Computed values

Formula & System & Method & Shortest Zn–Al interatomic distance [Å] & Shortest Zn–Sc interatomic distance [Å] & Solute-induced expansion normal to the boundary (relative to the clean boundary) [Å] \\
\hline
Zn_Al substitution at the Σ5 (210)[001] STGB in Cu3Au-type Al3Sc & 2.68 solute atoms per nm² & r2SCAN & 2.48 & 2.84 & -0.11 \\